Computed values

Q: What does PBE0-D3(BJ)//ωB97X-D3(BJ) give for the gas-phase dissociative electron attachment e⁻ + ZrCp → Zr⁻ + Cp (remark: not checked against measurements; a ground state's spin is unsure; an atom's spin-orbit lowering may be too small)?
A: The 0 K thermochemical limit for the reaction is 3.84 eV.

Task: estimate the PBE0-D3(BJ)//ωB97X-D3(BJ) result for the gas-phase dissociative electron attachment e⁻ + SeO2F2 → SeOF2 + O⁻ (remark: not checked against measurements).
Answer: 0 K thermochemical limit for the reaction 0.73 eV